HSE run on SiO2/GaN stack with interfaces on the polar GaN faces, Ga atom (bonded to 4 N at 1.83 to 1.94 Å; 1.8 Å from the defect's centre; 1.6 Å into the GaN from the interface at the N face (000-1) of GaN) at an N dangling bond (backed by three Ga) (charge -1; 1.0 Å into the GaN from the interface at the N face (000-1) of GaN) in a stack (remark: one small model of the interface) finished: Ga IAO charge (ground state) = 0.84 e
HSE run on Al2O3 on the Ga-terminated (001) face of GaAs, Ga atom (bonded to 1 O at 1.86 Å, 1 Cl at 2.22 Å and 2 As at 2.41 to 2.42 Å; bonded to the added Cl; 0.8 Å into the GaAs from the interface) at a Ga dangling bond (backed by two As and one O) with added Cl (charge 0; 0.2 Å into the GaAs from the interface) in a stack (remark: one small model of the interface) finished: Ga IAO charge (ground state) = 0.51 e